DFT results

Hg7SeSTe5 (Cm) by SCAN (remark: doubtful: it includes the strain energy of another functional's geometry) -> ΔH_f -0.16 eV per atom
Cd2ZnTe3 (I-4m2, no. 119) by PBE0 -> calculated electronic band gap 2.14 eV